Simulation summary

Crystal, Symmetry, System, Theory, Remark, Result
amorphous indium gallium zinc oxide with an atomic ratio of In:Ga:Zn = 4:2:3, -, "O atom (neighbours Zn at 2.01 Å (which has 4 O), In at 2.12 Å (5 O), In at 2.21 Å (6 O), In at 2.33 Å (6 O)), melt-quench model no. 1, without defects, 1 eV smearing, energy calibration from the experimental ZnO peak position", r2SCAN with a full core hole, such values missed their lab check; a learned potential made the glass, photon energy at which the O K-edge absorption cross section first reaches 0.25 Mb 531.64 eV; center of mass of the O K-edge XAS spectrum between 528 and 548 eV 538.11 eV; energy of the 1st of 2 peaks in the oxygen K-edge X-ray absorption spectrum 533.4 eV; energy of the 2nd of 2 maxima in the oxygen K-edge X-ray absorption spectrum 536.4 eV
Ru(0001) with 1.0×10¹⁴ Cl/cm² on its terrace, -, "etch step *RuOCl + *Cl → RuOCl2(g) (the Ru is an adatom, and takes Cl from the terrace), 1.01 nm^2 surface supercell", r2SCAN+rVV10, not checked against measurements; a higher saddle may lie on the way; the open-shell product is less sure, largest cumulative energy rise from any state to a later one on the reaction and desorption pathway 6.06 eV
β-Ga2O3, C2/m, interstitial Au, hybrid DFT (HSE06), "a lower state may be missing; spin-orbit coupling matters here, and is left out; less sure for a partly filled d or f shell; the host's gap may be too narrow; this method missed its lab check", charge-state transition level (3+/+) referenced to the VBM 1.24 eV; charge-state transition level (3+/+) under the CBM 2.99 eV
Cl substituting for Co at the coincidence interface of Si-terminated CoSi2(111) with two sheets of graphene, -, "one solute atom per 1.10 nm², matched at 3:7 surface cells, rotated by 10.9°, graphene strained by 0.1% and 0.1%", r2SCAN+rVV10, "the same calculation in r2SCAN missed its lab check; an idealized interface, with no sites tried inside the graphene", Rice-Wang work-of-separation change ΔW_sep per segregated atom ending up on the exposed graphene (positive if strengthening) 1.89 eV; change in the work of separation per area (solute on the graphene fracture surface) 0.28 J/m²